Simulation summary

DFT-r2SCAN gives the (010) surface of In4GaAlN6 (Cm) (15.3 Å film) a surface energy of 1.67 J/m².

DFT (LDA) gives Y$_{2}$SiGeO$_{7}$ (Cm) an electron effective mass of 0.47 electron masses.